amorphous Al2O3 with 7.2 OH per nm², carrying the product of Ru(dmbd)(CO)3 → Ru(dmbd)(CO)2* + CO, H2 adsorbed, 1.11 nm² cell, gas at 10 Pa; transition-state theory on HSE06-D3(BJ)//r²SCAN+rVV10 (remark: not checked against measurements; one patch of a glass that a learned potential made; the slab has a lower form); log10(θ) at adsorption-desorption equilibrium for the intact molecule, 250 °C, reactions ignored -7.0